When In5P4Sb (No. 8) is calculated with PBEsol (remark: without LO-TO splitting), the top optical phonon is 325 cm⁻¹.
When Al4Ni3Ru (No. 123) is calculated with HSE06 (remark: without LO-TO splitting), the top optical phonon is 428 cm⁻¹.
We ran PBEsol on Pb5SSe3Te (No. 107) (under uniaxial strain of -0.75% in the [001] direction) (remark: without LO-TO splitting) and found that its top optical phonon is 190 cm⁻¹.
When HfRh (No. 221) is calculated with MACE-MPA-0 (machine-learned potential) (remark: without LO-TO splitting), the top optical phonon is 107 cm⁻¹.